{"compound": "Mg2Au3Sn", "space_group": "P4/mmm", "method": "r²SCAN", "CIE L*": 91, "colour parameter a*": 2, "CIELAB b*": 1, "chroma (C*_ab)": 2}
{"compound": "Y4BTe3", "space_group": "Cmmm", "method": "r²SCAN+rVV10", "CIE L*": 58, "colour parameter a*": 1, "CIELAB b*": -4, "chroma (C*_ab)": 4}
{"compound": "HfNiRhPd", "space_group": "Pmmm", "method": "r²SCAN", "CIE L*": 80, "colour parameter a*": -2, "CIELAB b*": -4, "chroma (C*_ab)": 5}
{"compound": "YZrCo4", "space_group": "F-43m", "method": "r²SCAN", "CIE L*": 82, "colour parameter a*": -1, "CIELAB b*": -1, "chroma (C*_ab)": 1}
{"compound": "Ir5Ga2Si", "space_group": "Pbam", "method": "r²SCAN", "CIE L*": 80, "colour parameter a*": 0.00, "CIELAB b*": -1, "chroma (C*_ab)": 1}
{"compound": "TiV2W", "space_group": "Fm-3m", "method": "r²SCAN", "CIE L*": 76, "colour parameter a*": 0.00, "CIELAB b*": 0.00, "chroma (C*_ab)": 0.00}
{"compound": "V12CoSi3", "space_group": "Pmmm", "method": "r²SCAN", "CIE L*": 83, "colour parameter a*": 1, "CIELAB b*": 3, "chroma (C*_ab)": 3}
{"compound": "Mg2ScNb3N6", "space_group": "C2/m", "method": "r²SCAN", "CIE L*": 62, "colour parameter a*": 16, "CIELAB b*": 7, "chroma (C*_ab)": 17}
{"compound": "MgCuZn", "space_group": "Imma", "method": "r²SCAN", "CIE L*": 87, "colour parameter a*": 1, "CIELAB b*": 7, "chroma (C*_ab)": 7}
{"compound": "RhPtSn2", "space_group": "Pmc21", "method": "r²SCAN", "CIE L*": 78, "colour parameter a*": 1, "CIELAB b*": 3, "chroma (C*_ab)": 3}
{"compound": "Sc3PdCu8", "space_group": "P3m1", "method": "r²SCAN", "CIE L*": 77, "colour parameter a*": 3, "CIELAB b*": 2, "chroma (C*_ab)": 4}
{"compound": "BaPt2Si", "space_group": "Pnma", "method": "r²SCAN", "CIE L*": 74, "colour parameter a*": -2, "CIELAB b*": 10, "chroma (C*_ab)": 10}
{"compound": "Sc3Sn7", "space_group": "Cmmm", "method": "r²SCAN", "CIE L*": 84, "colour parameter a*": 0.00, "CIELAB b*": 1, "chroma (C*_ab)": 1}
{"compound": "LiCoGe", "space_group": "P4/nmm", "method": "r²SCAN", "CIE L*": 77, "colour parameter a*": 1, "CIELAB b*": 10, "chroma (C*_ab)": 10}
{"compound": "Mg2CoGe", "space_group": "P63/mmc", "method": "r²SCAN", "CIE L*": 74, "colour parameter a*": 8, "CIELAB b*": 2, "chroma (C*_ab)": 8}
{"compound": "CaAg6Zn6", "space_group": "Immm", "method": "r²SCAN", "CIE L*": 91, "colour parameter a*": 0.00, "CIELAB b*": 4, "chroma (C*_ab)": 4}